Compound; Space group; Theory; Remark; Result
Cr2SnTeO8; Cmmm; r2SCAN+U; without LO-TO splitting; highest phonon wavenumber at q = 0 (without LO–TO splitting) 777 cm⁻¹
Mn2V3O8; C2/m; r2SCAN+U; -; "u_rms(Mn) along a at 298 K 0.077 Å; Mn rms displacement from equilibrium along b, ⟨u_b²⟩^(1/2), at 298 K 0.086 Å; rms displacement of Mn along c at 298 K 0.085 Å; u_rms(V) along a at 298 K 0.076 Å; V rms displacement from equilibrium along b, ⟨u_b²⟩^(1/2), at 298 K 0.076 Å; rms displacement of V along c at 298 K 0.066 Å"